formula, symmetry, system, functional, result
trigonal Sn3S2Se4, P3m1, +0.75% uniaxial strain along [1-100], PBE+D3, calculated smallest direct gap 1.013 eV
In2AlN3, I-4m2, -, vdW-DF-cx, volume per atom 13.9 A^3/atom